First-principles data

The etch step (*Ge)2SiCl2 + Cl2(g) → (*Ge)SiCl3 + *GeCl (Cl2 breaking the Si-Ge back bond; once the site has reacted with 1 Cl2; Ge in place of two of the site's Si neighbours) on Si(100)-(2×1):Cl with one Cl on each dimer atom (1.18 nm² cell) was studied in ωB97M-V//r²SCAN+rVV10 with a CCSD(T) cluster correction (remark: not checked against measurements; includes the strain of a crowded layer), where its ΔE_ads before reaction (negative if bound) equals -0.18 eV and its reaction energy with the separated reactants as the zero of energy equals -2.50 eV. Within HSE06-D3(BJ)//r²SCAN+rVV10, the reaction O-SiH(NMe2)2* + O3 → O-SiH(NMe2)(NMeCH2-OOOH)* (oxidant's insertion; following O-H* + SiH(NMe2)3 → O-SiH(NMe2)2* + HNMe2; the grafted Si is bonded to one O of the surface) on hydroxylated α-cristobalite SiO2(101) with 4.9 single silanols per nm² (1.63 nm² cell) (remark: not checked against measurements; an electron probably moves on adsorption; the surface has already gained unpaired spins) is found to have an adsorption energy of the reactant before it reacts (negative values mean binding) of -0.07 eV.